SnMgRb2S4 (space group I-4) by r2SCAN+rVV10 => average Bader charge of Rb 0.82 e, average Bader charge of Mg 1.67 e, average Bader charge of Sn 1.60 e, average Bader charge of S -1.23 e